Calculated properties

C (space group Fd-3m), As-H pair (As_{C}–H_{i}), total magnetization (μB): 1 for q = +1, 0 for q = 0, metastable minimum for q = 0 / HSE06 (remark: the pair isn't bound at some charges; such values missed their lab check) / emission bandwidth at 0 K for electron capture by a center of charge +1: 0.36 eV / PL FWHM (0 K, hole capture, initial charge 0): 0.30 eV
reaction MoI* + H* → Mo* + HI* on Si-terminated Mo5Si3(110) / RPBE//rev-vdW-DF2 (remark: this method puts whole depositions too far uphill) / reaction energy relative to isolated adsorbed species, without coadsorbate interactions: 2.52 eV
non-crystalline Ga-Zn oxide of metal composition Ga:Zn = 1:2, Ga atom (bonded to 4 O at 1.82 to 1.94 Å), quenched structure 4, no defects / HSE06 on r2SCAN geometries (remark: such values missed their lab check; a learned potential made the glass) / ⁷¹Ga QCC (C_Q): 25.5 MHz
the gas-phase protolysis Sc(acac)3 + HCl → Sc(acac)2Cl + Hacac, Hacac: acetylacetone (enol), acac: acetylacetonate / ωB97M-V//ωB97X-D3(BJ) (remark: this method missed its lab check on activation energies; the saddle lies below the separated products) / ΔH‡ (298 K, singlet path, vs. separated reactants): 2.2 kJ/mol
non-crystalline Ga-Zn oxide of metal composition Ga:Zn = 1:1, Zn atom (bonded to 4 O; 3.30 Å from the defect) at an O vacancy (charge +2; the missing O was bonded to 2 Ga and 1 Zn; nearest metals Zn at 2.0 Å, Ga at 2.2 Å, Ga at 2.9 Å, Zn at 3.3 Å and Ga at 3.5 Å) / HSE06 on r2SCAN geometries (remark: such values missed their lab check; a learned potential made the glass) / ⁶⁷Zn C_Q: 25.5 MHz
non-crystalline In-Zn oxide of metal composition In:Zn = 1:3, O atom (bonded to 4 Zn; 3.46 Å from the defect) at an O vacancy holding one H (charge +1; as H on metal; the missing O was bonded to 4 Zn; nearest metals Zn at 1.9 Å, Zn at 2.0 Å, Zn at 2.1 Å, Zn at 2.7 Å and Zn at 3.4 Å) / r2SCAN (remark: not checked against measurements; a learned potential made the glass; without the cell's charged background, about 0.2 eV higher per unit of positive charge; with the core hole its sign may differ) / initial-state O 1s binding energy relative to the average for oxygen in the defect-free film: 0.39 eV / initial-state O 1s core-level binding energy shift relative to the same atom in the defect-free structure: 0.27 eV
the aqueous cleavage of the Si-Ge bond of Si(GeH3)(OH)2-GeH3 (a cluster model of SiGe) by OH⁻, 4 further explicit waters, etchant at 1 mol/L, associative path / ωB97M-V/SMD//B3LYP-D4 (remark: this method missed its lab check; the change with temperature is unreliable; ωB97M-V's barriers for Ge and SiGe are far above those from measured etch rates) / Gibbs free energy barrier at 80 °C (largest rise from the reactants or any preceding minimum): 57.8 kJ/mol / log10 of the per-bond transition state theory rate in s⁻¹ at 80 °C in 1 M etchant: 4.3
dissociation of adsorbed BH3 to adsorbed BH2 and H on Ru(10-15) with 1.8 preadsorbed acetylacetonate ligands per nm², 1.69 nm² cell, acac: acetylacetonate / harmonic transition-state theory on RPBE//rev-vdW-DF2 (remark: the barrier may be too high, as the path starts above the reactants' lowest state) / log10(k_f/s⁻¹) at 200 °C: 8.8 / log10(k_f/s⁻¹) at 300 °C: 9.6 / log10(k_f/s⁻¹) at 400 °C: 10.2 / log10 of the reverse reaction rate per site in s⁻¹ at unit coverages and 300 °C: 5.2
MgZnO2 (space group Pmc2_1), Ag interstitial defect (Ag_{i}), ordered phase of the alloy / r2SCAN with HSE06 band edges + a hydrogenic model with r2SCAN's band mass (remark: a lower state may be missing; less sure for a partly filled d or f shell; the host's gap may be too narrow) / E(0/1+) - E_VBM: 3.78 eV / E_CBM - E(0/1+): 0.08 eV
α-cristobalite SiO2(101) surface with 4.9 single silanol groups/nm², reaction O-AlMe2* + Me2NNH2 → O-AlMe(NHNMe2)* + CH4 (co-reactant's ligand exchange; following O-H* + AlMe3 → O-AlMe2* + CH4; the grafted Al is bonded to one O and one OH of the surface), 1.63 nm² surface cell / RPBE//r2SCAN+rVV10 (remark: not checked against measurements) / energy of the separated products relative to the separated reactants for the best site identified: -0.54 eV / reaction energy from isolated reactants to adsorbed products (before desorption): -0.33 eV
diamond cubic Si (space group Fd-3m), C-C pair (C_{Si}–C_{Si}), total magnetization (μB): 1 for q = -1, 0 for q = -2 / HSE06 (remark: the pair isn't bound at some charges) / E(2−/1−) - E_VBM: 0.95 eV / E_CBM - E(2−/1−): 0.19 eV
the reaction Sc(Me-amd)Cp2* → Sc(CH3NC(CH3)NCH2)Cp2* + H* on Al/Sc-terminated Al3Sc(111) precovered with 6.9 H per nm², 2.03 nm² cell, Me-amd: N,N'-dimethylacetamidinate / RPBE//rev-vdW-DF2 (remark: the search may have missed a lower arrangement of the layer) / TS energy vs. gas-phase reactant: 1.78 eV / transition-state destabilisation relative to the clean surface, both energies referenced to the gas (positive = less stable): 0.38 eV
rutile GeO2 (P42/mnm) doped with Mo on 4.17% of the Ge sites (1.5×10²¹ cm⁻³), periodically doped with neutral impurities, r2SCAN cell parameters from before doping, excluding SOC / r2SCAN (remark: not checked against measurements) / calculated band center of the lowest spin-majority impurity band in the band gap, measured from the valence band maximum: 0.99 eV / calculated minimum energy of the lowest spin-majority impurity band in the band gap, measured from the valence band maximum: 0.98 eV / calculated majority-spin lowest impurity band in the gap, top above the valence band maximum: 1.00 eV / occupation of the lowest majority-spin impurity-derived band between the VBM and CBM: 100 % / Mo contribution to the lowest impurity band within the band gap, majority-spin channel: 79 % / Mo-neighbor weight of the lowest impurity band in the majority-spin gap: 7 %
gaseous CHCl2I, name: dichloroiodomethane / G0W0@ωB97X-D3(BJ)//ωB97X-D3(BJ) / ionisation energy of occupied level 1, counted from the highest, degenerate levels grouped: 10.2 eV / ionisation energy of occupied level 2, counted from the highest, degenerate levels grouped: 11.3 eV / ionisation energy of occupied level 3, counted from the highest, degenerate levels grouped: 11.8 eV / ionisation energy of occupied level 4, counted from the highest, degenerate levels grouped: 12.5 eV / ionisation energy of occupied level 5, counted from the highest, degenerate levels grouped: 15.0 eV / ionisation energy of occupied level 6, counted from the highest, degenerate levels grouped: 15.7 eV
hexagonal La2O3 (space group P-3m1), Ir incorporated on the La sublattice (Ir_{La}) / HSE06 (remark: spin-orbit coupling matters here, and is left out; less sure for a partly filled d or f shell; r2SCAN misplaces the host's 4f levels; a charge may not be stable; the host's gap may be too narrow) / E(1+/2+) - E_VBM: 1.75 eV / E_CBM - E(1+/2+): 3.48 eV / E(0/1+) - E_VBM: 1.86 eV / E_CBM - E(0/1+): 3.38 eV
clean InAs(001)-(2×4)β2, reaction PH3(g) → PH2* + H* (dissociative adsorption; PH2 goes to the In atom and H to the As atom) at a threefold atom at the trench's edge and the dimer atom that it bears (bare In and bare As), surface cell area 2.96 nm² / HSE06-D3(BJ)//r2SCAN+rVV10 (remark: r2SCAN+rVV10 missed its lab check on barriers) / E_a (relative to the adsorbed state): 1.24 eV / E_TS relative to separated reactants: 0.45 eV / reverse activation energy: 1.21 eV
dissociation of adsorbed Ti(CH3)Cl3 into Ti(CH2)Cl3* and H* on Al-terminated Al3Ti(110) bearing 7.1 CH3 per nm², 1.4 nm² surface supercell / harmonic transition-state theory on r2SCAN+rVV10//rev-vdW-DF2 (remark: the same calculation in rev-vdW-DF2 missed its lab check on clean surfaces' barriers; an adsorbed state may be short-lived; the layer has a lower arrangement that the search missed; the layer rearranges into a higher form than its reference, and a lower one may exist; the search may have missed a lower arrangement of the layer; the layer is metastable; a lower path may have been missed; may be too fast, as any rise to the separated fragments isn't counted) / log10(k_f/s⁻¹) at 200 °C: -7.3 / log10(k_f/s⁻¹) at 300 °C: -4.0 / log10(k_f/s⁻¹) at 400 °C: -1.6
Ta2N (space group P-31m), B interstitial defect (B_{i}), B on the N site with the host atom pushed off it, p(B2H6) = p(H2) = 1 bar, assuming no compound formation / r2SCAN (remark: not checked against measurements; the lowest interstitial has a host atom off its site, which may take a high barrier to reach; in the undisturbed crystal it would dissolve less, bind to vacancies more strongly and perhaps move faster; beyond the dilute limit, so only a formal value) / log10 of the boron solubility (atoms per host atom) at 100 °C: 4.4 / log10 of the boron solubility (atoms per host atom) at 400 °C: 4.7 / log10 of the boron solubility (atoms per host atom) at 800 °C: 5.0
Al on Ga's site near the interface of amorphous Al2O3 on amorphous InGaZnO4, 0.3 Å into the amorphous InGaZnO4 from interface 2, at a site bonded to 5 O / r2SCAN (remark: one site in one model; a metastable level in HSE06; the glass itself may hold the carrier; the same calculation in HSE06 missed its lab check) / E_t − E_v (+1/0), a-InGaZnO4: 0.55 eV
amorphous indium gallium zinc oxide with an atomic ratio of In:Ga:Zn = 3:1:1, Ga atom (bonded to 4 O; 3.31 Å from the defect) at an O vacancy holding two H (charge +2; as one H on metal and a hydroxyl; the missing O was bonded to 2 In and 1 Ga; nearest metals Ga at 1.7 Å, In at 2.3 Å, In at 2.9 Å, In at 3.3 Å and Zn at 3.4 Å) / r2SCAN (remark: such values missed their lab check; a learned potential made the glass; includes a lasting rearrangement of the glass) / ⁷¹Ga QCC (C_Q): -16.6 MHz / EFG asymmetry parameter η: 0.60
Si-rich a-SiN:H with 13 at.% H (Si52N56H16 model), reaction Si-N + HBr → Si-Br + H-N of one molecule with one Si-N bond, one bond picked for low E_TS, r = 1.78 Å, attacked Si coordination: 3 N + 1 Si, leaving N coordination: 3 Si at 103°/113° to the bond / PBE0-D3(BJ) on r2SCAN+rVV10 geometries (remark: the glass is a bond-switching model) / calculated band gap E_g at Γ of the pristine host (no molecule present): 3.99 eV / calculated Γ-point electronic gap of the cell in the initial state (molecule in place, not yet reacted): 3.95 eV
Ni2Al3 (space group P-3m1), off-center F on the Al site, Al 1a site / PBEsol (remark: not checked against measurements; a lower pair with a displaced host atom isn't counted; only metastable, as the same atoms are lower as a pair) / relative formation energy of F (most stable site = 0) under extreme Ni-rich conditions, at which a native defect forms at no energy cost: 2.89 eV
six-coordinated surface site of ScF3(100), reaction Sc(TMEDA)* + 3 F* → Sc vacancy + ScF3(TMEDA)(g) (TMEDA = tetramethylethylenediamine) at a top Sc atom (originally bonded to 6 F), surface unit cell of 1.62 nm² / ωB97M-V//r2SCAN+rVV10 (remark: not checked against measurements; includes a rearrangement of the surface; the vacancy's form may be peculiar to r2SCAN+rVV10) / E_des of the etch product: 4.91 eV
non-polar orthorhombic (Pbcn) HfO2 with Sr on 3.12% of the cation sites and W on 3.12% of the cation sites, stress-free, one quasi-random Hf30SrWO64 cell / HSE06 on r2SCAN+rVV10 geometries (remark: not checked against measurements) / highest occupied state relative to that of the ferroelectric Pca2_1 phase (anion alignment): -0.34 eV / conduction-band offset relative to the polar Pca21 phase (anion-aligned): 0.33 eV